Computed values

Within r2SCAN+rVV10, the band of the bend of OH bonded to Si (the lower in wavenumber of 2 such; 3 modes per cell) at the reacting site after the step In-O-H* + HfCl4 → In-O-HfCl3* + HCl (earlier: InMe3 binds at O-H and loses Me as CH4, then H2O replaces the grafted group's Me with OH, releasing CH4 (twice)) on SiO₂(101) (α-cristobalite, 4.9 single silanols/nm²) (1.6 nm² supercell) (remark: such values missed their lab check in r2SCAN+rVV10; the product may have lower forms) is found to have a min. harmonic freq. in the band of 857 cm^-1 and a position of the band's highest-lying mode in the harmonic approximation of 876 cm^-1.